DFT results

bare W(110) surface, surface W atom (bonded to 10 W, and to Ge of the adsorbate; 0.1 Å above the adsorbate-free surface's top heavy atom) beside reacted GeH4 (split into GeH (on W) and 3 × H (on W)), coverage 0.88 × 10¹⁴ cm⁻² by r2SCAN on r2SCAN+rVV10 geometries (remark: other products may be lower) -> Bader effective charge of tungsten in the ground state 0.08 e, atoms-in-molecules (AIM) charge on W with the core vacancy present and its charge counted -0.50 e